When a free-standing 0.74 nm thick (100) film of Ni2Si (space group Pnma) (18 atomic layers, both faces Ni-terminated and cut 0.63 Å above the next Ni layer) is calculated with RPBE on rescaled r2SCAN geometries (remark: not checked against measurements), the excess energy with respect to bulk at 0 K is 0.294 eV atom⁻¹ and the excess energy per unit nominal surface area at 0 K is 1.57 J m-2.
When a free-standing 0.48 nm thick (110) film of HfN (space group Fm-3m) (3 atomic layers) is calculated with r2SCAN (remark: not checked against measurements; magnetic here, unlike the bulk, perhaps spuriously), the excess energy with respect to bulk at 0 K is 0.876 eV atom⁻¹ and the excess energy per unit nominal surface area at 0 K is 2.93 J m-2.
When an isolated [21̄1̄0] wire in vacuum, 0.61 nm in diameter, of Ti (space group P6₃/mmc) (5 atoms per unit cell) is calculated with PBEsol on rescaled r2SCAN geometries (remark: not checked against measurements; partly reconstructed from the ideal cut), the excess energy with respect to bulk at 0 K is 1.545 eV atom⁻¹ and the excess energy per unit nominal surface area at 0 K is 2.24 J m-2.
When an isolated [100] wire in vacuum, 0.77 nm in diameter, of Pt₂Si (space group I4/mmm) (modeled as a periodic Pt₈Si₄ cell of 12 atoms) is calculated with r2SCAN (remark: not checked against measurements), the excess energy with respect to bulk at 0 K is 0.987 eV atom⁻¹ and the excess energy per unit nominal surface area at 0 K is 1.98 J m-2.
When an isolated [110] wire in vacuum, 0.45 nm in diameter, of ScAl (space group Pm3̄m) (modeled as a periodic Al₂Sc₂ cell of 4 atoms) is calculated with r2SCAN (remark: not checked against measurements; magnetic here, unlike the bulk, perhaps spuriously), the excess energy with respect to bulk at 0 K is 1.857 eV atom⁻¹ and the excess energy per unit nominal surface area at 0 K is 1.75 J m-2.
We ran r2SCAN on an isolated [101̄0] wire in vacuum, 0.77 nm in diameter, of Re (space group P6₃/mmc) (15 atoms per unit cell) (remark: not checked against measurements) and found that its excess energy with respect to bulk at 0 K is 1.707 eV atom⁻¹ and its excess energy per unit nominal surface area at 0 K is 3.57 J m-2.